According to DFT (PBEsol), BaLiPt in P4/nmm (remark: doubtful) has a V/N of 23.5 Å³ per atom. At the SevenNet-0 (machine-learned potential) level, BaPdS₂ in Cmcm, No. 63 (ε_biax = -2% in the (001) plane) shows a V/N of 25.3 Å³ per atom. At the MS-B86bl level, Ta7Fe in Im-3m shows a V/N of 16.8 Å³ per atom. According to SevenNet-l3i5 (machine-learned potential), InB₄N₅ in I-4, No. 82 has a V/N of 7.5 Å³ per atom.